First-principles data

[HSE06-D3//r2SCAN+rVV10] EtOH adsorbed on amorphous HfO2 with 6.7 OH per nm², non-dissociative adsorption, θ = 0.84 nm⁻² (remark: not checked against measurements; one small patch, and a learned potential made the glass): energy of adsorption, negative when adsorption is favorable = -1.10 eV
[rev-vdW-DF2] CO on (1×1)-H/Ru(0001), H at fcc sites, non-dissociative adsorption, θ = 0.99 nm⁻² (remark: not checked against measurements): energy of adsorption, negative when adsorption is favorable = -0.79 eV
[HSE06-D3//r2SCAN+rVV10] Hf(OMe)4 adsorbed on amorphous SiO2 with 4.1 F per nm², non-dissociative adsorption, θ = 0.69 nm⁻² (remark: not checked against measurements; one small patch, and a learned potential made the glass; counts from the monomer, though the vapour can be largely dimers; the surface is metastable, as it has a lower form; at best metastable, as a reacted form is lower in r2SCAN+rVV10): energy of adsorption, negative when adsorption is favorable = -1.23 eV
[rev-vdW-DF2//r2SCAN+rVV10] Zr(NMe2)4 adsorbed on fluorinated β-Ga2O3(010), with 2.9 terminal F and 8.7 bridging F per nm², non-dissociative adsorption, θ = 0.73 nm⁻² (remark: not checked against measurements; the surface is metastable, as it has a lower form; a bond of the surface opens): energy of adsorption, negative when adsorption is favorable = -3.47 eV
[r2SCAN+rVV10//rev-vdW-DF2] HMe-amd adsorbed on Rh(111), HMe-amd: N,N'-dimethylacetamidine (remark: the same calculation in rev-vdW-DF2 missed its lab check; the slab's lower magnetic state isn't used): Ead (negative = bound) = -2.40 eV, formation energy w.r.t. CH4(g) + NH3(g) + H2(g) = 2.74 eV
[RPA+rSE@PBEsol//r2SCAN+rVV10] SiH3(NMe2) adsorbed on Si(100)-(2×1), with one H on each dimer atom, non-dissociative adsorption, θ = 0.85 nm⁻² (remark: not checked against measurements): energy of adsorption, negative when adsorption is favorable = -0.37 eV
[rev-vdW-DF2] (CH3)2NNH2(ads) on W(110) (remark: this method missed its lab check): Ead (negative = bound) = -1.88 eV, formation energy w.r.t. CH4(g) + NH3(g) + H2(g) = 1.51 eV
[rev-vdW-DF2] ZrCp(NMe2)3 adsorbed on bare TiN(100), coverage 0.86 per nm², intact (remark: the same calculation in r2SCAN+rVV10 missed its lab check): energy of adsorption, negative when adsorption is favorable = -1.94 eV
[r2SCAN+rVV10] aniline adsorbed on β-Si3N4(0001) with 6.0 NH2 and 6.0 NH per nm², coverage 0.67 per nm², intact (remark: not checked against measurements): energy of adsorption, negative when adsorption is favorable = -0.67 eV
[ωB97M-V//r2SCAN+rVV10] HCl adsorbed on 4H-SiC(0001), with one OH on each top Si atom, coverage 1.02 per nm², intact (remark: not checked against measurements; an idealized termination): energy of adsorption, negative when adsorption is favorable = -0.29 eV
[rev-vdW-DF2//r2SCAN+rVV10] phenol adsorbed on hydroxylated α-Al2O3(0001), with 15.3 bridging OH per nm², non-dissociative adsorption, θ = 0.73 nm⁻² (remark: not checked against measurements): energy of adsorption, negative when adsorption is favorable = -0.86 eV
[ωB97M-V//r2SCAN+rVV10] Al(NMe2)3 adsorbed on hydroxylated anatase TiO2(001), with 4.7 terminal OH per nm², non-dissociative adsorption, θ = 0.78 nm⁻² (remark: not checked against measurements; the real surface's reconstruction is left out; counts from the monomer, though the vapour can be largely dimers; at best metastable, as a reacted form is lower in r2SCAN+rVV10): energy of adsorption, negative when adsorption is favorable = -2.13 eV
[rev-vdW-DF2//r2SCAN+rVV10] (3-aminopropyl)triethoxysilane adsorbed on amorphous Si2N2O with 1.7 NH2, 3.4 OH and 3.4 NH per nm², coverage 0.85 per nm², intact (remark: not checked against measurements; one small patch, and a learned potential made the glass; the surface is metastable, as it has a lower form): energy of adsorption, negative when adsorption is favorable = -1.36 eV
[ωB97M-V//r2SCAN+rVV10] hydrogen adatom on a free-standing MoSe2 monolayer, coverage of 0.66 × 10¹⁴ cm⁻² (remark: not checked against measurements): energy of adsorption, negative when adsorption is favorable = -1.20 eV, E_ads (vs. ½ H2) = 1.15 eV
[r2SCAN+rVV10//rev-vdW-DF2] Mo(CO)6(ads) on NH-precovered Mo(110) with a NH areal density of 4.6 × 10^14 cm⁻², supercell area of 1.75 nm² (remark: the same calculation in rev-vdW-DF2 missed its lab check on clean surfaces): Ead (negative = bound) = -4.98 eV, shift in adsorption energy vs. the clean surface (positive if weaker) = 0.28 eV
[r2SCAN+rVV10] CF4 on F-terminated monoclinic ZrO2(-111), 18.0 F per nm², non-dissociative adsorption, θ = 0.75 nm⁻² (remark: not checked against measurements; the surface is metastable, as it has a lower form): energy of adsorption, negative when adsorption is favorable = -0.31 eV